DFT results

Formula	Symmetry	Functional	Result	observed
FeCo2Be2Si	P-3m1	r2SCAN	density 6.55 g/cm³; energy above competing phases 90 meV/atom; cohesive energy 4.70 eV/atom; states at Fermi level 0.34 per eV per atom	-
LiAlTiO₄	Imma, no. 74	r2SCAN	density 3.55 g/cm³; energy above competing phases 40 meV/atom; cohesive energy 6.12 eV/atom	-
Mg₃Te₂Se	Cc, no. 9	r2SCAN+rVV10	density 3.67 g/cm³; energy above competing phases 18 meV/atom; cohesive energy 3.35 eV/atom	-
Na₂Mg(SO₃)₂·2H₂O	P-1, no. 2	r2SCAN+rVV10	density 2.35 g/cm³; energy above competing phases 55 meV/atom; cohesive energy 4.15 eV/atom	-
HoVO4	P4/nbm	r2SCAN	density 6.75 g/cm³; energy above competing phases 76 meV/atom	-
AlSi₃N₅	P6₃, no. 173	r2SCAN	density 3.20 g/cm³; energy above competing phases 146 meV/atom; cohesive energy 5.83 eV/atom	-
BaCdSb₂	P4₂/mmc, no. 131	r2SCAN	density 5.88 g/cm³; energy above competing phases 144 meV/atom; cohesive energy 2.68 eV/atom; states at Fermi level 0.40 per eV per atom	BaCdSb2 (SrZnBi2 type, I4/mmm): density = 6.56 g/cm³ (single crystal, X-ray density, X-ray diffraction)
RaRhCuH₆	P6₃/m, no. 176	r2SCAN	density 6.37 g/cm³; energy above competing phases -5 meV/atom; cohesive energy 3.12 eV/atom	-
CoGaGeO₅	P4/nmm, no. 129	r2SCAN+U	density 5.05 g/cm³; energy above competing phases 288 meV/atom	-
MoFe₃Al₆Si₂	R-3m, no. 166	r2SCAN	density 4.84 g/cm³; energy above competing phases 112 meV/atom; cohesive energy 4.40 eV/atom; states at Fermi level 0.29 per eV per atom	-
CuAlSn₂O₆	P1, no. 1	r2SCAN+rVV10	density 6.03 g/cm³; energy above competing phases 66 meV/atom; cohesive energy 5.23 eV/atom; states at Fermi level 0.05 per eV per atom	-
Cu₁₈Zn₂O₁₅	I4₁/a, no. 88	r2SCAN+rVV10	density 6.07 g/cm³; energy above competing phases 57 meV/atom; cohesive energy 4.17 eV/atom	-
AlGe4	Cmmm	r2SCAN	density 4.79 g/cm³; energy above competing phases 35 meV/atom; cohesive energy 3.79 eV/atom; states at Fermi level 0.10 per eV per atom	-
AgCrF₇	P2₁/m, no. 11	r2SCAN+U+rVV10	density 3.88 g/cm³	-
Ga₃Ge₂	C2, no. 5	r2SCAN	density 5.57 g/cm³; energy above competing phases 61 meV/atom; cohesive energy 3.19 eV/atom; states at Fermi level 0.15 per eV per atom	-
YMgScZrO₆	R3, no. 146	r2SCAN	density 4.67 g/cm³; energy above competing phases 91 meV/atom; cohesive energy 6.84 eV/atom	-
Lu₂In₃P₅	Pm, no. 6	r2SCAN+rVV10	density 5.97 g/cm³; energy above competing phases 66 meV/atom; cohesive energy 4.36 eV/atom; states at Fermi level 0.07 per eV per atom	-
IrSbP	Pbca	r2SCAN	density 10.35 g/cm³; energy above competing phases 6 meV/atom; cohesive energy 4.97 eV/atom	-
La₂Cr₂B₃	C2/m, no. 12	r2SCAN	density 5.34 g/cm³; energy above competing phases 196 meV/atom; cohesive energy 4.93 eV/atom; states at Fermi level 0.52 per eV per atom	-
Zr₃MoN₅	P6₃/mcm, no. 193	r2SCAN	density 7.26 g/cm³; energy above competing phases 240 meV/atom; cohesive energy 6.48 eV/atom; states at Fermi level 0.28 per eV per atom	-
Mn2Ti3N5	P4/mmm	r2SCAN	density 4.31 g/cm³; energy above competing phases 304 meV/atom; cohesive energy 5.55 eV/atom; states at Fermi level 0.30 per eV per atom	-
VWN3	Pca21	r2SCAN	density 9.05 g/cm³; energy above competing phases 106 meV/atom; cohesive energy 6.12 eV/atom	-
ordered Cd₀.₅Zn₀.₅Se	P-4m2, no. 115	r2SCAN	density 5.44 g/cm³; energy above competing phases 15 meV/atom; cohesive energy 2.69 eV/atom	-
SnTaO₃	C2, no. 5	r2SCAN	density 6.91 g/cm³; energy above competing phases 108 meV/atom; cohesive energy 6.31 eV/atom; states at Fermi level 0.01 per eV per atom	-